Calculated properties

SiGe7 (space group Cm); r2SCAN meta-GGA; enthalpy of mixing ΔH_mix with respect to pure P63/mmc silicon and P63/mmc germanium: 5.688 meV/atom
Si7Ge (space group Cm); DFT-LDA (remark: doubtful: it includes the strain energy of another functional's geometry); enthalpy of mixing ΔH_mix with respect to pure P63/mmc silicon and P63/mmc germanium: 5.916 meV/atom
Si3Ge5 (space group Cm, no. 8); BLYP; enthalpy of mixing ΔH_mix with respect to pure P63/mmc silicon and P63/mmc germanium: 31.84 meV/atom